Simulation summary

Crystal, System, Theory, Remark, "In 3d chemical shift in binding energy, referenced to the average of all In sites in the defect-free film [eV]"
amorphous InGaZnO₄ quenched at 3 K/ps, "In atom (neighbours O at 2.04, 2.14, 2.28, 2.41 and 2.58 Å; H at 1.78 Å; nearest metal In at 3.14 Å; 1.78 Å from the defect) at an O vacancy with one H 3.6 Å away (charge -1; as H on metal; the missing O was bonded to 2 In and 1 Zn; the metals nearest to the vacant site are Zn at 1.4 Å, Ga at 1.5 Å, In at 2.4 Å, Zn at 2.9 Å and Zn at 3.5 Å)", r2SCAN ΔSCF, "not checked against measurements; a learned potential made the glass; metals trap two of the electrons, and in HSE06 such forms are almost never as stable as charge +1; without the cell's charged background, about 0.2 eV higher per unit of positive charge", 0.22
amorphous In-Ga mixed oxide with a molar In-to-Ga ratio of 2:1, "In atom (with a share of the trapped electrons; neighbours O at 2.09, 2.11, 2.14 and 2.45 Å; nearest metal In at 2.81 Å; 3.11 Å from the defect) at interstitial H (charge -1; as a hydroxyl; nearest metals Ga at 2.4 Å, In at 2.6 Å, Ga at 2.8 Å, In at 3.0 Å and In at 3.1 Å)", LAK ΔSCF on r2SCAN geometries, "not checked against measurements; a learned potential made the glass; metals trap two of the electrons, and in HSE06 such forms are almost never as stable as charge +1; without the cell's charged background, about 0.2 eV higher per unit of positive charge", -0.35
amorphous indium gallium zinc oxide with an atomic ratio of In:Ga:Zn = 5:1:3, "In atom (with a share of the trapped electrons; neighbours O at 2.19, 2.20 and 2.21 Å; nearest metal Zn at 2.75 Å; 4.07 Å from the defect) at interstitial H (charge -1; as a hydroxyl; nearest metals Zn at 2.6 Å, In at 2.6 Å, Ga at 2.6 Å, Zn at 2.6 Å and Ga at 2.7 Å)", LAK ΔSCF on r2SCAN geometries, "not checked against measurements; a learned potential made the glass; it may ionize in a larger cell; metals trap two of the electrons, and in HSE06 such forms are almost never as stable as charge +1; includes a lasting rearrangement of the glass; without the cell's charged background, about 0.2 eV higher per unit of positive charge", -0.39
amorphous In-Ga-Zn oxide (In:Ga:Zn = 3:2:1), "In atom (with a share of the trapped electrons; neighbours O at 2.17, 2.19, 2.26, 2.29 and 2.35 Å; nearest metal In at 2.95 Å; 2.68 Å from the defect) at interstitial H (charge -1; as a hydroxyl; nearest metals Ga at 2.4 Å, Ga at 2.5 Å, Zn at 2.5 Å, In at 2.7 Å and In at 2.7 Å)", r2SCAN ΔSCF, "not checked against measurements; a learned potential made the glass; it may ionize in a larger cell; metals trap two of the electrons, and in HSE06 such forms are almost never as stable as charge +1; without the cell's charged background, about 0.2 eV higher per unit of positive charge", -0.38